1. triclinic K2Li8TaNbO10 (space group P1, #1), (010) plane strained biaxially by +1.6%: DFT-HSE06 theoretical band gap 5.70 eV
2. Zr4SSe7, sheet, +1.5% biaxial strain in its plane: DFT-r2SCAN theoretical band gap 1.09 eV